{"formula": "pair of neutral Co and As atoms in vacuum", "case": "lowest-energy electronic solution found, vs. two non-interacting atoms", "xc": "scalar-relativistic r²SCAN", "remark": "not checked against measurements", "interaction energy at a separation of 0.25 Å [eV]": 9243.3, "interaction energy at a separation of 0.3 Å [eV]": 6045.9, "interaction energy at a separation of 0.35 Å [eV]": 4100.7, "interaction energy at a separation of 0.4 Å [eV]": 2765.3, "interaction energy at a separation of 0.45 Å [eV]": 1927.2, "interaction energy at a separation of 0.5 Å [eV]": 1389.6}
{"formula": "an isolated pair of neutral H and Li atoms", "case": "lowest electronic state found, relative to the separate atoms", "xc": "scalar-relativistic MP2", "remark": "not checked against measurements", "interaction energy at a separation of 1.1 Å [eV]": -0.745, "interaction energy at a separation of 1.2 Å [eV]": -1.433}
{"formula": "pair of neutral Zn and Sr atoms in vacuum", "case": "lowest-energy electronic solution found, vs. two non-interacting atoms", "xc": "scalar-relativistic PBE0", "remark": "not checked against measurements", "interaction energy at a separation of 0.25 Å [eV]": 11524.9, "interaction energy at a separation of 0.3 Å [eV]": 7440.2, "interaction energy at a separation of 0.35 Å [eV]": 4969.5, "interaction energy at a separation of 0.4 Å [eV]": 3473.5, "interaction energy at a separation of 0.45 Å [eV]": 2479.5, "interaction energy at a separation of 0.5 Å [eV]": 1810.7}
{"formula": "pair of neutral Ti atoms in vacuum", "case": "lowest-energy electronic solution found, vs. two non-interacting atoms", "xc": "scalar-relativistic CCSD(T)", "remark": "not checked against measurements", "interaction energy at a separation of 1.2 Å [eV]": 24.04, "interaction energy at a separation of 1.3 Å [eV]": 13.59, "interaction energy at a separation of 1.4 Å [eV]": 7.108, "interaction energy at a separation of 1.6 Å [eV]": 0.931, "interaction energy at a separation of 1.8 Å [eV]": -0.851}
{"formula": "pair of neutral Sc and Sr atoms in vacuum", "case": "lowest-energy electronic solution found, vs. two non-interacting atoms", "xc": "scalar-relativistic PBE0", "remark": "not checked against measurements", "interaction energy at a separation of 0.25 Å [eV]": 8535.2, "interaction energy at a separation of 0.3 Å [eV]": 5611.8, "interaction energy at a separation of 0.35 Å [eV]": 3912.3, "interaction energy at a separation of 0.4 Å [eV]": 2700.4, "interaction energy at a separation of 0.45 Å [eV]": 1911.6, "interaction energy at a separation of 0.5 Å [eV]": 1399.6}
{"formula": "pair of neutral Ge and Sn atoms in vacuum", "case": "lowest-energy electronic solution found, vs. two non-interacting atoms", "xc": "scalar-relativistic Hartree-Fock", "remark": "not checked against measurements", "interaction energy at a separation of 0.3 Å [eV]": 9726.0, "interaction energy at a separation of 0.35 Å [eV]": 6546.5, "interaction energy at a separation of 0.4 Å [eV]": 4625.4, "interaction energy at a separation of 0.45 Å [eV]": 3277.2, "interaction energy at a separation of 0.5 Å [eV]": 2336.8, "interaction energy at a separation of 0.6 Å [eV]": 1287.8}
{"formula": "pair of neutral F and Al atoms in vacuum", "case": "lowest-energy electronic solution found, vs. two non-interacting atoms", "xc": "scalar-relativistic Hartree-Fock", "remark": "not checked against measurements", "interaction energy at a separation of 0.8 Å [eV]": 79.01, "interaction energy at a separation of 0.9 Å [eV]": 43.33, "interaction energy at a separation of 1 Å [eV]": 21.88, "interaction energy at a separation of 1.1 Å [eV]": 9.379, "interaction energy at a separation of 1.2 Å [eV]": 2.230, "interaction energy at a separation of 1.3 Å [eV]": -1.741}
{"formula": "an isolated pair of neutral V and Ge atoms", "case": "lowest electronic state found, relative to the separate atoms", "xc": "scalar-relativistic LDA", "remark": "not checked against measurements", "interaction energy at a separation of 2 Å [eV]": -2.342, "interaction energy at a separation of 2.2 Å [eV]": -2.915}